First-principles data

- Ga$_2$AlP$_3$(11-20) (P3m1, #156), 7.8 Å thick: DFT (PBEsol) ionization potential 5.54 eV
- β-Li$_3$Sb(110), 4.6 Å thick: optB88-vdW ionization potential 3.66 eV [lab value: Li3Sb (α, Na3As type, P63/mmc): ionisation energy = 3.9 eV (photoemissive threshold)]
- beta-Ag2Te (P21/c), (010) surface, 4.4 Å film: DFT (r2SCAN) ionization potential 4.36 eV
- InGa$_2$As$_3$(010) (Imm2, #44), 6.2 Å thick: DFT (r2SCAN) ionization potential 5.23 eV
- In2GaAl2P5 (R3m), (11-20) surface, 6.0 Å film: DFT (PBEsol) ionization potential 5.47 eV
- ordered PbSe$_{0.5}$Te$_{0.5}$(110) (Pmc2$_1$, #26), 6.3 Å thick: DFT (PBE) ionization potential 4.49 eV
- ordered NbAs$_{0.5}$P$_{0.5}$(010) (Pc, #7), 14.3 Å thick: DFT (PBEsol) ionization potential 4.09 eV
- CdHfO3 (R3c), (11-20) surface, 8.3 Å film: r2SCANh ionization potential 7.02 eV